Simulation summary

Task: estimate the r²SCAN result for B solute at the Σ9(221)[1-10] STGB in bcc W (areal solute density 1/0.90 nm⁻²) (remark: not checked against measurements).
Answer: free-surface segregation energy from an interstitial site in bulk W (negative if bound), solute left where the cleavage finds it -1.44 eV